DFT results

HSE06 on r2SCAN geometries gives rhombohedral Al$_{2}$O$_{3}$ [R-3c, No. 167] (α-Al2O3 structure type, tensile axis ∥ [2-1-13], other σ$_{ij}$ = 0) (remark: on a coarse k-mesh that may miss the band edges) a band gap at the r2SCAN maximum stress of 6.94 eV. HSE06 on r2SCAN geometries gives cubic C [Fd-3m, No. 227] (pulled along [111] under a steady isostatic pressure of 8 GPa, otherwise free to deform, stress and strain zeroed after pressurization) (remark: on a coarse k-mesh that may miss the band edges) a band gap at the r2SCAN maximum stress of 1.45 eV. HSE06 on r2SCAN geometries gives an ordered alloy with Ge substituting for 1 of 16 Si atoms in Si [Fd-3m, No. 227] (F-43m Si$_{15}$Ge cell, zero net charge, (111)[11-2] shear deformation with all other strains free to relax) (remark: on a coarse k-mesh that may miss the band edges) a band gap at the r2SCAN peak stress (highest occupied to lowest unoccupied level, zero if the solute adds carriers) of 0.00 eV. HSE06 on r2SCAN geometries gives an ordered alloy with C on 1 of 8 P sites in InP [F-43m] (neutral In8P7C cell of symmetry F-43m, in tension along [111], other stresses relaxed) (remark: on a coarse k-mesh that may miss the band edges) a band gap at the r2SCAN peak stress (highest occupied to lowest unoccupied level, zero if the solute adds carriers) of 0.00 eV. HSE06 on r2SCAN geometries predicts that cubic GaAs [F-43m, No. 216] ([111] tensile deformation with full transverse and shear relaxation) (remark: on a coarse k-mesh that may miss the band edges) has a band gap at the r2SCAN maximum stress of 0.14 eV. HSE06 on r2SCAN geometries predicts that monoclinic HfO$_{2}$ [P2$_{1}$/c, No. 14] (baddeleyite structure, a < b < c, β = 100°, (110)[001] shear, all other stress components relaxed) (remark: on a coarse k-mesh that may miss the band edges) has a band gap at the r2SCAN maximum stress of 5.70 eV. r²SCAN gives the β-Ga$_{2}$O$_{3}$ (110) twin boundary (remark: from thin grains and few k-points, so it can be tenths of an eV off; a lower structure may exist) a computed band-gap energy of 2.82 eV. r²SCAN predicts that hexagonal Si$_{3}$N$_{4}$ [P6$_{3}$/m, No. 176] (structure type β-Si$_{3}$N$_{4}$, shear loading on (11-20) parallel to [0001], other σ$_{ij}$ = 0) (remark: on a k-mesh that may miss the band edges) has a computed band gap at 0% shear strain of 4.99 eV, a computed band gap at 1.4% shear strain of 5.00 eV, a computed band gap at 3.5% shear strain of 5.01 eV, a computed band gap at 7% shear strain of 5.07 eV, a computed band gap at 10.5% shear strain of 4.96 eV and a computed band gap at 14% shear strain of 4.76 eV. HSE06 on r2SCAN geometries gives CdTe [F-43m] (in shear on (111) along [11-2], other stresses relaxed) (remark: on a coarse k-mesh that may miss the band edges) a band gap at the r2SCAN maximum stress of 0.53 eV. r²SCAN gives cubic MgO [Fm-3m, No. 225] ([110] tensile deformation with full transverse and shear relaxation) (remark: on a k-mesh that may miss the band edges; past the first instability in r2SCAN) a computed band gap at 32.5% tensile strain of 2.56 eV. HSE predicts that the (221)[1-10] STGB in rutile SnO$_{2}$ (remark: from thin grains and few k-points, so it can be tenths of an eV off; the two grains' band edges are offset, which narrows the gap) has a computed band-gap energy of 2.51 eV, a highest occupied level minus bulk valence band maximum of 0.26 eV and an energy of the lowest empty state relative to the bulk conduction-band edge of -0.12 eV. r²SCAN predicts that an ordered alloy with Si substituting for 1 of 8 Al atoms in AlN [P6$_{3}$mc, No. 186] (hexagonal wurtzite, P3m1-symmetric Al$_{7}$SiN$_{8}$ cell with no net charge, stretched along [0001], free of lateral and shear stress) (remark: run without spin, though a magnetic state lies lower at the highest stress; on a k-mesh that may miss the band edges) has a computed E$_{LUMO}$ − E$_{HOMO}$ at tensile strain ε = 12.5% (0 in case of carrier doping by the impurity) of 0.00 eV, a computed E$_{LUMO}$ − E$_{HOMO}$ at tensile strain ε = 13.8% (0 in case of carrier doping by the impurity) of 0.00 eV and a computed E$_{LUMO}$ − E$_{HOMO}$ at tensile strain ε = 15% (0 in case of carrier doping by the impurity) of 0.00 eV. HSE predicts that the Σ25 (430)[001] symmetric tilt grain boundary in diamond-cubic Ge (remark: from thin grains and few k-points, so it can be tenths of an eV off; may depend on the cell's size) has a computed band-gap energy of 0.32 eV, a highest occupied level minus bulk valence band maximum of 0.09 eV and an energy of the lowest empty state relative to the bulk conduction-band edge of -0.31 eV. r²SCAN predicts that rhombohedral NbLiO$_{3}$ [R3c, No. 161] (LiNbO$_{3}$-type phase, stretched in the [2-1-10] direction under uniaxial stress conditions) (remark: on a k-mesh that may miss the band edges) has a computed band gap at 8.1% tensile strain of 3.85 eV, a computed band gap at 8.7% tensile strain of 3.84 eV, a computed band gap at 10% tensile strain of 3.83 eV and a computed band gap at 12.5% tensile strain of 3.87 eV. r²SCAN predicts that mode I cleavage on (100) in cubic NaCl [Fm-3m, No. 225] (both surfaces Na–Cl terminated, initial interplanar distance 2.80 Å at the cleavage plane) (remark: on a k-mesh that may miss the band edges) has a computed bandgap at a rigid opening displacement of 0.15 Å of 5.97 eV, a computed bandgap at a rigid opening displacement of 0.3 Å of 5.92 eV, a computed bandgap at a rigid opening displacement of 0.45 Å of 5.87 eV, a computed bandgap at a rigid opening displacement of 0.6 Å of 5.82 eV, a computed bandgap at a rigid opening displacement of 0.8 Å of 5.74 eV and a computed bandgap at a rigid opening displacement of 1.05 Å of 5.65 eV. PBEsol + non-self-consistent spin-orbit coupling on rescaled r2SCAN geometries predicts that a free-standing 0.74 nm diameter [100] nanowire of PtSi [Pnma] (16 atoms per repeat, as Pt8Si8) (remark: partly reconstructed from the ideal cut) has a computed bandgap of 0.04 eV. In the lab, undoped PtSi (B31, Pnma) shows a band gap of 0 eV (a metal, no gap).